Computed values

1. Ca<sub>4</sub>Zn<sub>3</sub>HgAs<sub>4</sub> (P1): HSE06 computed minimum direct energy gap 1.327 eV
2. aluminium monoxycarbide (Al<sub>2</sub>CO) (I-42d): rMS-RPBEl computed minimum direct energy gap 2.476 eV